Calculated properties

r2SCAN+rVV10 gives I41/amd YSi2(101) on P21/c ZrO2(110) a shortest nearest-neighbor distance across the interface of 2.17 Å and an interface dipole Δ of 0.0687 eV.